First-principles data

| Compound | Space group | Theory | Photon energy hν at the 1 per micron onset of direct absorption [eV] | Calculated energy difference ΔE (absorption onset minus band gap) [eV] | Photon energy hν at the 10 per micron onset of direct absorption [eV] | Direct optical absorption coefficient α at λ = 589 nm [per μm] | Ideal solar conversion efficiency of a 0.5 micron thick PV cell without phonon-assisted absorption [%] |
|---|---|---|---|---|---|---|---|
| Lu3Y5O12 | P1 | r2SCAN shifted to the HSE06 gap | 5.65 | 0.09 | 6.52 | 0.00 | 0.0 |
| Sr3(SeO3)2I2 | C2 | r2SCAN shifted to the HSE06 gap | 5.31 | 0.13 | 5.41 | 0.00 | 0.0 |
| C16H14N4 | P-1 | r2SCAN+rVV10 shifted to the HSE06 gap | 3.36 | 0.02 | 3.48 | 0.00 | 1.9 |
| C14H20N2O | P-1 | r2SCAN+rVV10 shifted to the HSE06 gap | 5.33 | 0.09 | 5.42 | 0.00 | 0.0 |
| TlMnInBr4 | P21/m | r2SCAN+U+rVV10 shifted to the HSE06 gap | 3.78 | 0.17 | 4.01 | 0.00 | 0.4 |
| HgCd(SeCN)4 | I-4 | r2SCAN shifted to the HSE06 gap | 3.54 | 0.29 | 3.65 | 0.00 | 1.1 |
| Rb4PdSi2O7 | P-1 | r2SCAN shifted to the HSE06 gap | 5.09 | 1.08 | 5.28 | 0.00 | 0.0 |
| C17H22O5S | P1 | r2SCAN+rVV10 shifted to the HSE06 gap | 4.57 | 0.01 | 4.84 | 0.00 | 0.0 |
| Ca4VF10 | C2/m | r2SCAN+U shifted to the HSE06 gap | 5.08 | 1.28 | 9.37 | 0.00 | 0.0 |
| Fr2(O2)F6 | P1 | r2SCAN shifted to the HSE06 gap | 2.91 | 0.00 | 3.02 | 0.00 | 5.7 |
| K2B4O5(OH)4 | Pbcn | r2SCAN shifted to the HSE06 gap | 7.40 | 0.37 | 9.19 | 0.00 | 0.0 |
| Cd2SiS4 | I-42m | r2SCAN+rVV10 shifted to the HSE06 gap | 3.74 | 0.45 | 4.40 | 0.00 | 0.4 |